Q: What does rev-vdW-DF2 give for a 2D sheet of molybdenum ditelluride (parallel bilayer, Te-on-Te stacking)?
A: The a-axis length is 3.539 Å, the mean nearest-neighbour (NN) spacing is 2.731 Å, the thickness between the outermost atoms is 11.46 Å and the spacing d between monolayer centers in the bilayer is 7.833 Å.

Task: estimate the DFT-PBEsol result for PtNi₃FeY (P6̄m2).
Answer: a-axis length 4.953 Å, lattice constant c 4.047 Å, crystal density 9.963 g/cm^3, mean nearest-neighbour (NN) spacing 2.505 Å and mean Pt–neighbor distance (6 nearest neighbors) 2.502 Å

Task: estimate the PBE+D3(BJ) result for a sheet of TiSe2 (two layers, turned 180°, Se over Ti).
Answer: a-axis length 3.476 Å, mean nearest-neighbour (NN) spacing 2.545 Å, thickness between the outermost atoms 9.218 Å and spacing d between monolayer centers in the bilayer 6.080 Å

Measurements on LaAlO3 (Pm-3m) find a = 3.778 Å (perovskite). Measurements on LaAlO3 (perovskite, R-3c) find a density of 6.532 g/cm³ (from unit-cell volume).
Task: estimate the DFT-PBE result for cubic LAO (Pm3̄m).
Answer: a-axis length 3.812 Å, crystal density 6.409 g/cm^3, mean nearest-neighbour (NN) spacing 2.064 Å and mean Al–neighbor distance (6 nearest neighbors) 1.906 Å

Task: estimate the PBE+D3(BJ) result for a sheet of CuAl2S4.
Answer: a-axis length 3.543 Å, mean nearest-neighbour (NN) spacing 2.256 Å and thickness between the outermost atoms 9.141 Å

Task: estimate the PBE+D3(BJ) result for a 2D sheet of TiSeTe (bilayer, parallel stacking, Se over Te).
Answer: a-axis length 3.574 Å, mean nearest-neighbour (NN) spacing 2.609 Å, thickness between the outermost atoms 10.23 Å and spacing d between monolayer centers in the bilayer 6.917 Å

Q: What does PBE+D3(BJ) give for a 2D sheet of BiSbSeTe₂?
A: The a-axis length is 4.217 Å, the mean nearest-neighbour (NN) spacing is 3.010 Å and the thickness between the outermost atoms is 7.180 Å.

Q: What does PBE+D3(BJ) give for a sheet of YInCl2?
A: The a-axis length is 3.605 Å, the mean nearest-neighbour (NN) spacing is 2.745 Å and the thickness between the outermost atoms is 6.061 Å.